Formula & Space group & System & Method & Remark & Result \\
\hline
indium gallium zinc oxide & R3m, No. 160 & $\mathrm{Nb_{Zn}}$, ordered structure, charge state +3, phonon-carrier scattering neglected, defect concentration 1×10²⁰ cm⁻³, directionally averaged & r2SCAN + T-matrix and Boltzmann transport & this method missed its lab check on dopants that give free carriers; the defect's scattering is probably a little low; the real, disordered material conducts heat much less well & k$_L$ (T = 200 K) 27.1 W m⁻¹ K⁻¹; k$_L$ (T = 400 K) 13.2 W m⁻¹ K⁻¹; k$_L$ (T = 600 K) 8.95 W m⁻¹ K⁻¹ \\
amorphous oxide of In and Ga in the atomic ratio 1:1 & - & O atom (neighbours Ga at 1.87 Å (which has 4 O), In at 2.04 Å (4 O), In at 2.20 Å (4 O); 2.53 Å from the defect) at an O vacancy (charge 0; the missing O was bonded to 3 In; nearest metals In at 1.8 Å, In at 2.0 Å, In at 2.0 Å, Ga at 3.2 Å and In at 3.6 Å) & r2SCAN with half a core hole & such values missed their lab check; a learned potential made the glass & E$_{onset}$(with defect) − E$_{onset}$(without defect) for the same atom's O K-edge absorption -0.41 eV; O K-edge XAS spectral centroid relative to that of the same atom in the absence of the defect -0.15 eV \\
gas-phase dissociative attachment (e + C$_2$H$_3$Cl → CH$_2$ + CHCl⁻) & - & parent molecule: chloroethylene & CCSD(T)//ωB97X-D3(BJ) & not checked against measurements & E$_{th}$ (thermochemical, 0 K) 5.80 eV \\
CHC(C)CHCHC on the Si-terminated (111) surface of NiSi$_2$ & - & - & RPBE//rev-vdW-DF2 & the same calculation in rev-vdW-DF2 missed its lab check; the surface itself rearranges & formation energy relative to CH$_4$(g) and H$_2$(g) 10.70 eV \\
methylated amorphous SiO$_2$ with 2.8 Si-CH$_3$/nm² and 1.4 OH/nm² (model of SiOCH) & - & reaction C-H* + RuO4 → C-(RuO4·H)*, supercell area 1.45 nm², p$_{gas}$ = 10 Pa & transition-state theory on ωB97M-V//r2SCAN+rVV10 & r2SCAN+rVV10 missed its lab check on sticking probabilities; a lower, reacted state exists; its electronic state is in doubt; one patch of a glass that a learned potential made; the slab may have a lower form & log10 of the net rate per site in s⁻¹ at 150 °C, ignoring competing reactions -9.0; log10 of the net rate per site in s⁻¹ at 250 °C, ignoring competing reactions -7.3; log10 of the net rate per site in s⁻¹ at 350 °C, ignoring competing reactions -6.1; log10 of the net rate per site in s⁻¹ at 450 °C, ignoring competing reactions -5.2 \\
SiHBr adsorbed on Mo(321) & - & - & r2SCAN+rVV10//rev-vdW-DF2 & the same calculation in rev-vdW-DF2 missed its lab check; some starts fell apart, so it may be short-lived & energy of formation from SiH$_4$(g), HBr(g) and H$_2$(g) -3.54 eV \\
monoclinic ZrO2 & P21/c & vacancy of Zr, net spin 1 μB at charge -3 and 0 μB at charge -4 & HISS & one charge is never the lowest (negative U); such values missed their lab check & Franck–Condon relaxation energy in charge state -3 after a vertical transition from charge state -4 1.63 eV; Huang–Rhys factor S for relaxation in charge state -3 from the geometry of charge state -4 39; 1D effective phonon energy ħΩ, charge -3, -3/-4 CCD 38 meV; Franck–Condon relaxation energy in charge state -4 after a vertical transition from charge state -3 1.79 eV; Huang–Rhys factor S for relaxation in charge state -4 from the geometry of charge state -3 41; 1D effective phonon energy ħΩ, charge -4, -3/-4 CCD 40 meV \\
clean (100) surface of silicon with p(2×2) ordering of buckled dimers & - & surface Si atom (bonded to 3 Si, and to Si of the adsorbate; 0.4 Å below the adsorbate-free surface's top heavy atom; one of 2 alike) beside intact adsorbed SiH2, surface coverage 0.85 nm⁻² & PBEsol ΔSCF on r2SCAN+rVV10 geometries & its lab check passed, but had no case like this & Si 2p3/2 XPS peak position on a binding-energy scale zeroed at the adsorbate-free surface's vacuum level and calibrated with one measured line 104.10 eV; ΔBE(Si 2p3/2) vs. the substrate peak -0.25 eV \\
amorphous HfO$_2$ film surface with an areal OH density of 6.7/nm² & - & tricarbonyl(trimethylenemethane)ruthenium adsorbed on a full inhibitor layer of ethanol (bound by EtOH + OH* → C2H5O* + H2O; 5.9 per nm²), less one molecule per cell,, lateral cell area: 1.19 nm² & rev-vdW-DF2//r2SCAN+rVV10 & not checked against measurements; one patch of a glass that a learned potential made & energy of molecular adsorption, with negative values meaning bound -0.50 eV \\
the reaction NH* → H* + N* on Rh(111) precovered with 13.9 F per nm² & - & 1.01 nm² cell & RPBE//rev-vdW-DF2 & - & forward barrier E$_a$,fwd, referenced to the adsorbed reactant 2.09 eV; change in transition-state energy from the clean surface, with both energies relative to the gas 2.85 eV \\
the reaction CH2CHCHCH2* + O* → CH2CHCHCH* + OH* on Ru(0001) & - & - & r2SCAN+rVV10//rev-vdW-DF2 & not checked against measurements & reaction energy at infinite separation of the adsorbed species 0.47 eV \\
bixbyite In2O3 & Ia-3 & N on O's site, charge 0, spin 1/2, about C1 symmetry, nucleus: In with 5 O at 2.17 to 2.21 Å and 1 N at 2.19 Å, 2.19 Å from the atom with the most spin & HSE06 & the isotropic part lacks core polarization & principal ¹¹⁵In hyperfine coupling constant of smallest magnitude -160 MHz; intermediate-magnitude principal value of the ¹¹⁵In hyperfine tensor -164 MHz; largest-magnitude principal value of the ¹¹⁵In hyperfine tensor -169 MHz \\